We ran r2SCAN+rVV10 on Mn₃CoSb₅ (space group P6₃/mmc, No. 194) and found that its volumetric mass density is 7.22 g/cm3, its signed distance to the hull of all other phases (positive above) is 66 meV/atom, its cohesive energy is 3.41 eV per atom and its total density of states (TDOS) at EF is 0.36 per eV per atom. We ran r2SCAN+U on FeZrO4 (space group Pc) and found that its volumetric mass density is 4.99 g/cm3 and its signed distance to the hull of all other phases (positive above) is 85 meV/atom. When LiMgGaAlPbBi (space group P3m1, No. 156) is calculated with DFT-r2SCAN, the theoretical bandgap energy is 0.0 eV. We ran DFT-r2SCAN on Na3As-type Li₃P(0001) surface and found that its E_vac − E_VBM is 3.1 eV. When CoSbO₃ (space group P4/nmm, No. 129) is calculated with r2SCAN+U+rVV10, the max. atomic moment is 2.85 μ_B and the Js is 0.00 T. When InGa3S6 (space group P-31m) is calculated with r2SCAN+rVV10, the theoretical bandgap energy is 1.5 eV. We ran DFT-r2SCAN on OsNbO₄ (space group I4₁/a, No. 88) and found that its average volume per atom is 11 Å^3/atom. When Hf3FeCo2N (space group P4mm) is calculated with DFT-r2SCAN (remark: the magnetic order is undecided), the max. atomic moment is 1.95 μ_B, the Js is 0.00 T and the abs(P(EF)) is 0.00 %. We ran DFT-r2SCAN on the (112) surface plane of Ba₂Fe₃O₆(O₂) (space group I4̄2m, No. 121) (remark: perhaps lowered by a distortion) and found that its γ_surf is 0.7 J m⁻². When LiCuMgCrO4 (space group Cm) is calculated with r2SCAN+U, the ΔHf is -2.1 eV per atom. When MgFe2Ni3Sb3 (space group P63mc) is calculated with r2SCAN+DMFT at 600 K with a fixed double counting, the percentage of magnetic-ion-derived states at the poorer edge of the DMFT gap Eg, reported as 0 if Eg is zero or set by a wide band is 0.00 % and the DMFT average long-lived local moment per Fe atom is 2.66 μ_B. When ScIn₅O₄ (space group P3̄, No. 147) is calculated with DFT-r2SCAN, the volumetric mass density is 6.63 g/cm3, the signed distance to the hull of all other phases (positive above) is 69 meV/atom, the cohesive energy is 4.41 eV per atom and the total density of states (TDOS) at EF is 0.15 per eV per atom. When Y₂VTe₅ (space group R3̄m, No. 166) is calculated with r2SCAN+rVV10 (remark: the magnetic order is undecided), the max. atomic moment is 1.93 μ_B, the Js is 0.07 T, the abs(P(EF)) is 44 % and the E(lowest non-FM order) − E(FM) is 0.0 meV per magnetic atom. We ran DFT-r2SCAN on ZrMn₂Fe₆(110) surface (space group I4₁/amd, No. 141) and found that its γ_surf is 2.1 J m⁻². When BaNi₂Cu₂Au₂ZnSn₂ (space group P2₁/m, No. 11) is calculated with DFT-r2SCAN, the ΔHf is -0.3 eV per atom. We ran DFT-r2SCAN on NiS (space group Fm3̄m, No. 225) and found that its net magnetization is 0.0 μB per atom. When Ge₂N (space group P3̄m1, No. 164) is calculated with DFT-r2SCAN, the ΔHf is 0.3 eV per atom. We ran AFQMC on cohesion (with the RPA's size correction) on MgAl2ZrN4 (space group Pc) and found that its AFQMC cohesive energy is 5.78 eV per atom and its correlation share of E_coh is 37 %. We ran DFT-r2SCAN on Cr₂Co₄P₃ (space group P6̄, No. 174) (remark: the magnetic order is undecided) and found that its max. atomic moment is 2.67 μ_B, its Js is 0.33 T, its abs(P(EF)) is 3 % and its E(lowest non-FM order) − E(FM) is -56 meV per magnetic atom. When BeAl₂Ge₂As₄ (space group P1, No. 1) is calculated with r2SCAN+rVV10, the net magnetization is 0.0 μB per atom. When V₂MnB₂ (space group P4/mbm, No. 127) is calculated with DFT-r2SCAN, the net magnetization is 0.0 μB per atom. We ran r2SCAN+DMFT at 600 K, paramagnetic on KNi₆O₁₂ (space group I4/m, No. 87) (double counting: following, bands: r2scan, kelvin: 600) and found that its DMFT gap in the paramagnetic phase is 0.0 eV, its mass enhancement m*/m from DFT+DMFT is 1.30, its coefficient of the T-linear electronic heat capacity per formula unit in DMFT is 28.2 mJ/(mol K²), its largest screened local moment along one axis from paramagnetic DMFT is 0.16 μ_B and its largest instantaneous local magnetic moment along one axis from DMFT is 1.19 μ_B. We ran r2SCAN+U on CuCo3O4 (space group P-4m2) and found that its ΔHf is -1.1 eV per atom. When W2O5I2 (space group Fmm2) is calculated with r2SCANh, the theoretical minimum vertical gap between the valence and conduction bands is 1.43 eV, the theoretical band gap including spin-orbit coupling is 0.98 eV, the volumetric mass density is 6.38 g/cm3 and the signed distance to the hull of all other phases (positive above) is 21 meV/atom. When CaGa₂P₂ (space group P6₃/mmc, No. 194) is calculated with DFT-r2SCAN, the net magnetization is 0.0 μB per atom. We ran r2SCAN+rVV10 on RuNbO5 (space group P21/c) and found that its max. atomic moment is 1.26 μ_B, its Js is 0.00 T, its abs(P(EF)) is 0.00 % and its E(lowest non-FM order) − E(FM) is -116 meV per magnetic atom. We ran DFT-r2SCAN on AgGa2ZrO6 (space group Pc) and found that its average volume per atom is 11 Å^3/atom. When Ir2O5 (space group C2/c) is calculated with r2SCAN+rVV10, the max. atomic moment is 0.26 μ_B, the Js is 0.00 T, the abs(P(EF)) is 0.00 % and the E(lowest non-FM order) − E(FM) is -11 meV per magnetic atom. When MoP₂S₂ (space group P3̄m1, No. 164) is calculated with r2SCAN+rVV10, the average volume per atom is 19 Å^3/atom. We ran r2SCAN+rVV10 on LaTiAs₂ (space group P3̄m1, No. 164) and found that its net magnetization is 0.0 μB per atom. We ran DFT-r2SCAN on MnFe₃PtB₄ (space group P4₂mc, No. 105) and found that its shear modulus μ is 138 GPa and its Young's modulus is 345 GPa. When NiFeHfO₅ (space group Pna2₁, No. 33) is calculated with r2SCAN+U, the net magnetization is 0.0 μB per atom.